DFT results

Formula & Space group & System & Functional & Conduction band minimum below the vacuum level [eV] \\
\hline
ScGaAlN3 & P3m1 & (11-20) surface, 4.8 Å film & r²SCAN & 2.87 \\